DFT results

LDA predicts that a neutral As-on-Sb antisite (site 4 of 4) in GaAl5As2Sb4 (space group P3m1) (48-atom cell, from the pure elements) (remark: doubtful: it includes the strain energy of another functional's geometry) has an E_f of -0.54 eV.
HSE12s gives the (001) surface of rocksalt lead polonide (6.6 Å thick film) a calculated lowest direct bandgap of 1.228 eV.
PET-MAD-S 1.6 (machine-learned potential) predicts that tetragonal Ag2AuNTe4 (space group P-421m) (remark: doubtful: it relaxed to a cell whose proportions differ from the given one's by over 8%) has an arithmetic mean of the Voigt and Reuss shear moduli of 10.97 GPa, a Young's modulus E in the Hill approximation of 30.74 GPa, a C11 of 68.23 GPa, a C12 of 49.42 GPa, a C13 of 45.77 GPa and a C33 of 54.48 GPa.
r²SCAN gives a (0001)-oriented slab of Ir2In3 (approximately 11 Å thick, with Zn on the outermost In sites) a vacuum work function of 4.37 eV.
GAM predicts that rhombohedral ordered Cd0.6Zn0.4S0.4Te0.6 (space group R3m) (remark: doubtful: it includes the strain energy of another functional's geometry) has an E_form of -0.36 eV per atom.
PBEsol predicts that a neutral Ir vacancy in SrMg2Ir4Si4 (space group I-42m) (33-atom cell, from the pure elements) has an E_f of 2.46 eV.
rev-vdW-DF2 gives the point defect Ag_Mg (14-fold site) in tetragonal BaMg6Sn2 (space group P4/mmm) (site fraction 1/24) a density of states within about 0.4 eV of the Fermi energy of 0.317 states/eV per atom.
PET-OMat-S+D3(BJ) (machine-learned potential) gives monoclinic HfS2 (hafnium(IV) sulfide) (space group C2/m) a B0 of 40 GPa. Experiment gives HfS2 (P-3m1) a bulk modulus of 31.9 GPa.
HSE06 gives tetragonal Ir2Rh (space group I4/mmm) a calculated band gap Eg of 0.00 eV.
PBEsol gives the point defect Ti_Ca in rhombohedral CaMgY2Au4 (space group R-3m) (site fraction 1/4) a density of states within about 0.4 eV of the Fermi energy of 0.588 states/eV per atom.
r²SCAN predicts that a (100)-oriented slab of SrAu5Zn (approximately 11 Å thick, with Pd on the outermost Au sites) (remark: doubtful) has a density of states within about 0.2 eV of the Fermi energy of 0.367 states/eV per atom.
r²SCAN predicts that the (001) surface of tetragonal MnIr4 (space group I4/m) (3.8 Å thick film) (remark: not the ground state) has a ⟨dNN⟩ of 2.589 Å, a slab thickness between the outermost nuclei of 2.489 Å and a shortest interatomic distance d_min of 2.553 Å.
HSE06 predicts that a neutral C vacancy (site 1 of 2) in Zr5C4N (space group C2/m) (30-atom cell, from the pure elements) (remark: doubtful: it includes the strain energy of another functional's geometry) has an E_f of 1.57 eV.
r²SCAN predicts that the (100) surface of tetragonal MoCr4 (space group I4/m) (9.7 Å thick film) has a vacuum work function of 4.36 eV.
HSE06 gives orthorhombic Zn2CdS2Se (space group Cmc21) a volume of 22.6 A^3/atom.
PET-OMAD-S (machine-learned potential) predicts that tetragonal ordered NbW0.8Mo0.2 (space group P4/mmm) has a C44 of 55.95 GPa, a Poisson's ratio (Hill) of 0.368, a polycrystalline longitudinal sound velocity of 4.763 km s⁻¹, a polycrystalline shear wave velocity of 2.177 km s⁻¹ and an elastic Debye temperature θD of 287.1 K.
PBEsol gives the point defect Ni_Pd (12-fold site) in tetragonal MnPd5Ga (space group P4/mmm) (site fraction 1/20) a density of states within about 0.4 eV of the Fermi energy of 0.840 states/eV per atom, a spin polarisation near the Fermi level of 2.48 %, a total magnetic moment per cell of 16.45 Bohr magnetons and a highest spin magnetic moment among all atomic sites of 3.796 Bohr magnetons.
TPSS gives the neutral point defect V_As (site 5 of 5) in trigonal Ga6As5Sb (space group P3m1) (36-atom supercell, referenced to the pure elements) (remark: doubtful: it includes the strain energy of another functional's geometry) an E_f of 2.64 eV.
PBE0 gives tetragonal InAl2BN4 (space group P-42m) a calculated maximum gap around the Fermi energy of 4.011 eV and a calculated gap between the highest occupied and lowest unoccupied levels of 4.011 eV.
MS-PBEl gives monoclinic Bi2Sn3As6 (space group Cm) a density of states within about 0.4 eV of the Fermi energy of 0.293 states/eV per atom.
r2SCAN+SOC predicts that the point defect Ag_Ti in r-TiAl2 (site fraction 1/8) has a density of states within about 0.4 eV of the Fermi energy of 0.418 states/eV per atom.
PET-OMat-S (machine-learned potential) predicts that hexagonal TiCoGe (space group P63mc) has a lowest Γ-point phonon frequency excluding acoustic modes (imaginary reported as negative) of 123.6 1/cm.
MACE-MPA-0 (machine-learned potential) predicts that Ge substituting for Ti in TiRh3 (space group Pm-3m) (1 in 8) has an energy of substitution of 1.36 eV.
r2SCAN+rVV10 predicts that the neutral point defect V_F in trigonal AuAgF6 (space group P312) (24-atom supercell, referenced to the pure elements) has an E_f of 1.68 eV.